Q: What does RPBE//r²SCAN+rVV10 give for the reaction Zn(hfac)* + F* → Zn vacancy + ZnF(hfac)(g) at a top Zn atom (originally bonded to 4 F and 1 O) on fluorinated wurtzite ZnO(10-10), with 11.9 F per nm² (1.34 nm² cell) (remark: not checked against measurements; the surface is metastable, as it has a lower form)?
A: The desorption energy of the volatile etch product is 0.02 eV.

Q: What does HSE06-D3(BJ)//r²SCAN+rVV10 give for the reaction Cu(HCOO)2* → Cu vacancy + Cu(HCOO)2(g) at a top Cu atom (originally bonded to 4 Cl) on CuCl₂(001) (1.67 nm² cell) (remark: not checked against measurements; a lower magnetic state may exist; a state may be metastable; its electronic state is in doubt)?
A: The desorption energy of the volatile etch product is 2.59 eV.